Simulation summary

Calculations on the point defect V<sub>Se</sub> in trigonal Bi4 Ge1 Se7 [P-3m1] (Wyckoff position 2d (1/3, 2/3, 0.65), most favorable growth conditions for the defect) with r2SCAN+rVV10 with HSE06 band edges (remark: By its imaginary polar vibration the perfect crystal would distort at 0 K, and these numbers are for the undistorted form) yield a formation energy with Fermi level at valence band top (charge +2) of 0.54 eV and a formation energy with Fermi level at valence band top (charge 0) of 1.36 eV.